First-principles data

compound	case	theory	remark	Bader charge of the reacting O atom at the transition state [e]	Bader charge of the reacting H atom at the transition state [e]
methylated amorphous SiO2 (a model of SiOCH), with 2.8 Si-CH3 and 1.4 OH per nm²	reaction O-H* + Si2H6 → O-SiH3* + SiH4, 1.45 nm² cell	r²SCAN+rVV10	one patch of a glass that a learned potential made; the slab may have a lower form	-1.56	0.50